First-principles data

[RPBE-D3//r2SCAN+rVV10] ZrCl4 on α-cristobalite SiO2 (101) with 4.9 F per square nanometre, undissociated, 0.61 molecules/nm² (remark: not checked against measurements): adsorption energy (negative if bound) = -0.32 eV
[r2SCAN+rVV10] MgCp2 adsorbed on hydroxylated monoclinic HfO2(-111), with 2.3 terminal OH, 2.3 bridging OH and 2.3 H2O per nm², undissociated, 0.76 molecules/nm² (remark: not checked against measurements; partly dissociated, with a bond stretched by over 18%; a bond of the surface opens): adsorption energy (negative if bound) = -1.45 eV
[RPBE-D3//r2SCAN+rVV10] benzotriazole adsorbed on Si(100)-(2×1), with one OH and one H on each dimer, and every OH on the same side of the row, undissociated, 0.85 molecules/nm² (remark: not checked against measurements): adsorption energy (negative if bound) = -0.84 eV
[RPA+rSE@PBEsol//r2SCAN+rVV10] MoOCl4 on an a-Al2O3 surface with an OH density of 7.2 nm⁻², undissociated, 0.90 molecules/nm² (remark: not checked against measurements; one small patch, and a learned potential made the glass; the surface is metastable, as it has a lower form): adsorption energy (negative if bound) = -1.69 eV
[rev-vdW-DF2] MoF6* on NH-precovered Mo(110), 5.3 NH nm⁻², cell cross-section 1.12 nm^2 (remark: this method missed its lab check on clean surfaces; the layer rearranges into a higher form than its reference, and a lower one may exist): adsorption energy (negative if bound) = -2.57 eV, change in adsorption energy from the clean surface (positive if weaker) = 0.03 eV
[CCSD(T)-corrected RPA+rSE//r2SCAN+rVV10] SiMe3Cl adsorbed on β-Si3N4(0001) with 6.0 OH and 6.0 NH per nm², undissociated, 0.67 molecules/nm² (remark: not checked against measurements; the surface is metastable, as it has a lower form): adsorption energy (negative if bound) = -0.38 eV
[vdW-DF2] Hf(NEtMe)4 adsorbed on bare Ru(0001), undissociated, 0.63 molecules/nm² (remark: the same calculation in r2SCAN+rVV10 missed its lab check): adsorption energy (negative if bound) = -1.63 eV
[r2SCAN+rVV10] Si(OEt)4 adsorbed on bare bixbyite In2O3(111), coverage 0.56 per nm², intact (remark: not checked against measurements): adsorption energy (negative if bound) = -2.36 eV
[rev-vdW-DF2//r2SCAN+rVV10] Sn(NMe2)4 adsorbed on bare β-Ga2O3(010), undissociated, 0.73 molecules/nm² (remark: not checked against measurements; partly dissociated, with a bond stretched by over 18%; the surface is metastable, as it has a lower form): adsorption energy (negative if bound) = -4.17 eV
[RPBE-D3//r2SCAN+rVV10] HCl adsorbed on bare tetragonal SrTiO3(001), TiO2-ended, coverage 0.83 per nm², intact (remark: not checked against measurements; the real surface's reconstruction is left out; at best metastable, as a reacted form is lower in r2SCAN+rVV10): adsorption energy (negative if bound) = -0.20 eV